We ran r2SCAN+U on the magnesium vanadium oxide MgVO3 (space group Cmcm, No. 63) (remark: without scattering by spins) and found that its κ_L along a at 600 K (BTE, r2SCAN+U) is 5.90 W/m·K, its b-axis lattice thermal conductivity κ_l at T = 600 K from Boltzmann transport theory at the r²SCAN+U level is 4.46 W/m·K, its κ_ph ∥ c (600 K, BTE, r2SCAN with Hubbard U) is 6.54 W/m·K, its r2SCAN+U Boltzmann-transport lattice thermal conductivity κ_l along the highest-κ direction at 600 K is 6.54 W/m·K and its r2SCAN+U BTE mean phonon thermal conductivity at 600 K neglecting phonon-isotope scattering is 5.65 W/m·K.